Computed values

According to PBEsol, V4TiC5 (R-3m) (-2% biaxial strain in the (0001) plane) has a density of states within about 0.2 eV of the Fermi level of 0.421 states/eV per atom, an energy relative to the unstrained cell of 15.14 meV/atom and a mean in-plane stress, positive in tension of -14.06 GPa.
At the PBEsol level, Ni4CoAl5 (P4/mmm) shows a density of states within about 0.2 eV of the Fermi level of 0.476 states/eV per atom, a shear modulus (Hill average) of 75.81 GPa, a Young's modulus (Hill average) of 199.1 GPa, an elastic constant C11 of 225.2 GPa, an elastic constant C12 of 152.1 GPa and an elastic constant C13 of 156.1 GPa.
At the r²SCAN level, AgBr₅ClCs₂Pb (I4mm) shows a density of states within about 0.2 eV of the Fermi level of 0.140 states/eV per atom, a shear modulus (Hill average) of 10.68 GPa, a Young's modulus (Hill average) of 28.24 GPa, an elastic constant C11 of 38.92 GPa, an elastic constant C12 of 21.69 GPa and an elastic constant C13 of 18.28 GPa.
At the TASK level, AlMnSn (P4/nmm) shows a density of states within about 0.2 eV of the Fermi level of 0.433 states/eV per atom, a spin polarisation near the Fermi level of -46.62 % and a largest spin moment on one atom of 3.351 μB.
At the SCAN+rVV10 level, FeRh₂Zn (P4/mmm) shows a density of states within about 0.2 eV of the Fermi level of 0.272 states/eV per atom, a mean Fermi velocity of 6.073 10⁵ m/s, a spin polarisation near the Fermi level of 31.48 % and a largest spin moment on one atom of 3.371 μB.
At the r2SCAN+rVV10 level, CSe₂TaV (P3m1) shows a density of states within about 0.2 eV of the Fermi level of 0.230 states/eV per atom.
At the HSE06 level, RhCo3 (Imm2) shows a density of states within about 0.2 eV of the Fermi level of 0.445 states/eV per atom, a spin polarisation near the Fermi level of -44.74 % and a largest spin moment on one atom of 2.155 μB.
According to SCAN, InScBi (P4/nmm) (on the lattice of MgScBi) has a density of states within about 0.2 eV of the Fermi level of 0.790 states/eV per atom.
According to PBEsol, N₃Ti₄ (I4/mmm) (at a pressure of 5 GPa) has a density of states within about 0.2 eV of the Fermi level of 0.522 states/eV per atom.
At the r2SCAN+D3(BJ)-ATM level, La2Rh3Hg (R-3m) shows a density of states within about 0.2 eV of the Fermi level of 0.642 states/eV per atom.
At the HSE06 level, Ag₇Zn₃ (C2/m) (-3% equibiaxial strain in (001), other strain components zero) shows a density of states within about 0.2 eV of the Fermi level of 0.214 states/eV per atom, an energy relative to the unstrained cell of 20.95 meV/atom and a mean in-plane stress, positive in tension of -7.239 GPa.
According to optB88-vdW, inverse Heusler CoMn₂Si (F4̄3m) has a density of states within about 0.2 eV of the Fermi level of 0.774 states/eV per atom, a mean Fermi velocity of 1.350 10⁵ m/s, a spin polarisation near the Fermi level of 98.84 % and a largest spin moment on one atom of 2.653 μB.